Calculated properties

Compound & Case & Theory & Remark & Change in the ferromagnetic slab's spin moment on coating [μB per molecule] \\
\hline
Co(0001) (clean surface) & ordered monolayer of the alcohol C10H5F17O (R-OH → RO* + ½ H2, R = 1H,1H,2H,2H-perfluorodecyl), areal density 3.81 nm⁻², 2-molecule supercell & optB88-vdW on rev-vdW-DF2 geometries & not checked against measurements; uncertain by about 0.2 μB & 0.0 \\